r2SCAN+rVV10 on r2SCAN geometries gives an extra Rh atom in hydrogenated amorphous silicon carbide (SiC:H) with 42% H (mean over cells' lowest sites) (remark: not checked against measurements; the glass is a bond-switching model; charge or spin leaves the guest in some cells) a (+/0) charge transition level above the VBM of 0.91 eV and a (0/-) charge transition level above the VBM of 1.38 eV. dielectric-dependent range-separated hybrid r2SCAN gives Cl on Se's site in free-standing monolayer InSe (remark: a shallow level, mostly set by the cell's size; depends on the cell's size; such values missed their lab check) a (+/0) charge transition level above the VBM of 2.41 eV, a (+/0) charge transition level below the CBM of 0.77 eV and a Fermi-level position of the +1/0 charge-state transition, with the vacuum level as zero of -4.54 eV. G₀W₀@r2SCAN + r2SCAN+rVV10 relaxation energies gives a substitutional W impurity at the Zn site (W_{Zn}) in zinc-blende ZnTe (remark: spin-orbit coupling matters here, and is left out; less sure for a partly filled d or f shell; a charge may not be stable; not converged with the cell's size; not checked against measurements) a (-/2-) charge transition level above the VBM of 2.51 eV. hybrid DFT (HSE06) gives Hg on Hf's site in monoclinic HfO2 (P21/c) (net spin 0 μB at charge 0 and 1 μB at charge -1) a (0/-) charge transition level above the VBM of 1.38 eV and a (0/-) charge transition level below the CBM of 4.34 eV. G₀W₀@r2SCAN + r2SCAN relaxation energies gives the B interstitial (B_{i}) in YAl3N4 (Cm) (ordered alloy) (remark: a charge may not be stable; a lower state may be missing; the host's gap may be too narrow; not converged with the cell's size; not checked against measurements) a (-/2-) charge transition level above the VBM of 3.86 eV. r2SCAN+rVV10 on r2SCAN geometries predicts that interstitial Y in a-SiN:H with 20 at.% H (averaged over the lowest-energy site in each cell) (remark: not checked against measurements; the glass is a bond-switching model) has a (3+/+) charge transition level above the VBM of 1.01 eV. DD-r2SCAN predicts that an oxygen–silicon divacancy (V_{O}–V_{Si}) in quartz (SiO2) (P3221) (spin magnetic moments of 1 and 0 μB in charge states -1 and -2, respectively) (remark: it has rearranged away from the named sites) has a (-/2-) charge transition level above the VBM of 6.00 eV and a (-/2-) charge transition level below the CBM of 4.58 eV. DD-RSH-CAM predicts that a substitutional Sr impurity at the Mo site (Sr_{Mo}) in 2H-MoS2 (remark: a lower state may be missing; the carriers may be the host's own) has a (-/2-) charge transition level above the VBM of 0.90 eV and a (-/2-) charge transition level below the CBM of 0.57 eV. hybrid DFT (HSE06) gives a substitutional Zr impurity at the W site (Zr_{W}) in WO3 (P21/c) (remark: less sure for a partly filled d or f shell; the host's gap is unsure) a (2+/+) charge transition level above the VBM of 0.83 eV and a (2+/+) charge transition level below the CBM of 2.29 eV. hybrid DFT (HSE06) predicts that the Mo interstitial (Mo_{i}) in diamond cubic Si (most stable configuration of each charge state) has a (+/0) charge transition level above the VBM of 0.30 eV, a pressure dependence of the (+1/0) level above E_V, d(E_T − E_V)/dP of -14 meV/GPa and a pressure coefficient of E_C − ε(+1/0) of -4 meV/GPa. Experimentally, Si (Fd-3m) has a defect level above the valence band of 0.28 eV (for Mo, donor, interstitial). r2SCAN+rVV10 + spin-orbit coupling predicts that free-standing 2H-MoSe2 monolayer with Mo at the Se site (remark: such values missed their lab check) has a (+/0) charge transition level above the VBM of 0.22 eV, a (+/0) charge transition level below the CBM of 1.24 eV, a Fermi-level position of the +1/0 charge-state transition, with the vacuum level as zero of -5.26 eV, a (0/-) charge transition level above the VBM of 1.13 eV, a (0/-) charge transition level below the CBM of 0.33 eV and a Fermi-level position of the 0/-1 charge-state transition, with the vacuum level as zero of -4.35 eV. hybrid DFT (HSE06) gives O at an interstitial site in amorphous In-Ga-Zn oxide (In:Ga:Zn = 10:1:1 at. ratio) (site whose q = 0 optimized structure is a peroxide, cation distances 2.28 and 2.28 Å (both In) for one O, 1.92 Å (Ga), 2.23 Å (In) and 2.60 Å (In) for the other) (remark: a learned potential made the glass; not checked against measurements, and a related check on crystals missed; one site in one model; includes a lasting rearrangement of the glass) a (0/2-) charge transition level above the VBM of 1.42 eV. hybrid DFT (HSE06) predicts that the Ta interstitial (Ta_{i}) in β-Si3N4 (most stable configuration of each charge state) (remark: not checked against measurements) has a (+/0) charge transition level above the VBM of 3.73 eV, a pressure dependence of the (+1/0) level above E_V, d(E_T − E_V)/dP of 1 meV/GPa and a pressure coefficient of E_C − ε(+1/0) of 13 meV/GPa. DFT (r2SCAN) gives an extra Ru atom in amorphous SiBCN with 8% H (mean over cells' lowest sites) (remark: not checked against measurements; the glass is a bond-switching model; the guest binds to a flaw of the glass in some cells; charge or spin leaves the guest in some cells) a (2+/+) charge transition level above the VBM of 0.35 eV and a (+/0) charge transition level above the VBM of 0.65 eV. r2SCAN+rVV10 with HSE06 band edges gives interstitial Ta in 2H-WSe2 (P63/mmc) (remark: a lower state may be missing; spin-orbit coupling matters here, and is left out; less sure for a partly filled d or f shell) a (2+/0) charge transition level above the VBM of 1.03 eV and a (2+/0) charge transition level below the CBM of 0.47 eV. r2SCAN+rVV10 on r2SCAN geometries predicts that interstitial Cu in amorphous TiSi2O6 (averaged over the lowest-energy site in each cell) (remark: not checked against measurements; a learned potential made the glass) has a (2+/+) charge transition level above the VBM of 0.74 eV.